Computed values

DFT (r2SCAN) run on Ga4AlP4As (Imm2), -1.6% biaxial strain in the (010) plane finished: ε(0) = 11.1